{"formula": "NiZrGeAs", "sg": "#129", "case": "Pt_Ni defect, 1 in every 8 substituted", "xc": "DFT (PBEsol)", "remark": "doubtful: two programs disagree under PBEsol", "net spin magnetic moment per cell [μB]": 1.253}
{"formula": "ilmenite-type zinc metatitanate", "sg": "#148", "case": "Mo_Ti defect, 1 in every 8 substituted", "xc": "v2-sregTM", "net spin magnetic moment per cell [μB]": 2, "highest spin magnetic moment among all atomic sites [μB]": 1.474}
{"formula": "RbLaSiC4N8", "sg": "I-4", "case": "neutral C vacancy, 30-atom cell", "xc": "r2SCAN+rVV10", "net spin magnetic moment per cell [μB]": 2, "highest spin magnetic moment among all atomic sites [μB]": 0.652}
{"formula": "Sc6InN7", "sg": "R-3", "case": "neutral Sc vacancy, 28-atom cell", "xc": "rSCAN", "remark": "doubtful: the moment doesn't fit the electron count, so bands are partly filled on this k-mesh", "net spin magnetic moment per cell [μB]": 1.887, "highest spin magnetic moment among all atomic sites [μB]": 0.393}
{"formula": "In₂CrAlO₆ (indium chromium aluminum oxide)", "sg": "#146", "case": "Hg_Al defect, 1 in every 4 substituted", "xc": "DFT (PBEsol)", "net spin magnetic moment per cell [μB]": 11, "highest spin magnetic moment among all atomic sites [μB]": 2.513}
{"formula": "gallium(II) sulfide", "sg": "#166", "case": "Rh_Ga defect, 1 in every 14 substituted", "xc": "DFT-LDA", "net spin magnetic moment per cell [μB]": 2, "highest spin magnetic moment among all atomic sites [μB]": 0.998}
{"formula": "CsRb₂OsO₄ (cesium rubidium osmium oxide)", "sg": "#119", "case": "Ir_Os defect, 1 in every 4 substituted", "xc": "r2SCAN+D3(BJ)", "net spin magnetic moment per cell [μB]": 5, "highest spin magnetic moment among all atomic sites [μB]": 1.019}
{"formula": "NaInSeTe", "sg": "Cc", "case": "Bi substituting for Te, 1 in 8", "xc": "DFT (PBEsol)", "net spin magnetic moment per cell [μB]": 1, "highest spin magnetic moment among all atomic sites [μB]": 0.302}
{"formula": "K3ScV2O8", "sg": "P-3m1", "case": "Ba substituting for K (12-fold site), 16.7% Ba", "xc": "vdW-DF2", "net spin magnetic moment per cell [μB]": 0.995, "highest spin magnetic moment among all atomic sites [μB]": 0.273}
{"formula": "ordered CdS₀.₂Se₀.₂Te₀.₆", "sg": "#8", "case": "neutral V_Cd defect (next to 1 Se and 3 Te), 30-site supercell", "xc": "r2SCAN meta-GGA", "remark": "doubtful", "net spin magnetic moment per cell [μB]": 0.195, "highest spin magnetic moment among all atomic sites [μB]": 0.040}
{"formula": "potassium uranate", "sg": "#139", "case": "Np_U defect, 1 in every 5 substituted", "xc": "PBEsol+U", "net spin magnetic moment per cell [μB]": 1, "highest spin magnetic moment among all atomic sites [μB]": 0.929}
{"formula": "ordered Sr₀.₇₅Ca₀.₂₅O", "sg": "#221", "case": "F_O defect (next to 6 Sr), 1 in every 16 substituted", "xc": "r2SCAN meta-GGA", "remark": "doubtful: the moment doesn't fit the electron count, so bands are partly filled on this k-mesh", "net spin magnetic moment per cell [μB]": 0.769, "highest spin magnetic moment among all atomic sites [μB]": 0.025}
{"formula": "silica", "sg": "#9", "case": "Ag_Si defect (site 2 of 2), 1 in every 12 substituted", "xc": "N12", "net spin magnetic moment per cell [μB]": 3, "highest spin magnetic moment among all atomic sites [μB]": 0.734}
{"formula": "ZnGaNO", "sg": "#26", "case": "neutral Zn_Ga defect, 32-site supercell", "xc": "AM05", "remark": "doubtful: the moment doesn't fit the electron count, so bands are partly filled on this k-mesh", "net spin magnetic moment per cell [μB]": 0.650, "highest spin magnetic moment among all atomic sites [μB]": 0.108}
{"formula": "Sr₃ZrFe₂O₉ (strontium zirconium iron oxide)", "sg": "#164", "case": "neutral V_O defect (next to 1 Fe and 1 Zr), 45-site supercell", "xc": "HSE12s", "net spin magnetic moment per cell [μB]": 26, "highest spin magnetic moment among all atomic sites [μB]": 4.140}
{"formula": "Cu₂SiTe₃", "sg": "#9", "case": "I_Te defect (site 3 of 3), 1 in every 18 substituted", "xc": "DFT (PBEsol)", "remark": "doubtful", "net spin magnetic moment per cell [μB]": 0.445, "highest spin magnetic moment among all atomic sites [μB]": 0.083}